Simulation summary

BAl2As2Sb in Pm, monoclinic was studied in DFT-HSE06, where its ⟨dNN⟩ (B site, 4-fold coordination) equals 2.243 Å.
Within DFT-r2SCAN, InB3SbAs3 in Pm, monoclinic is found to have a ⟨dNN⟩ (B site, 4-fold coordination) of 2.201 Å.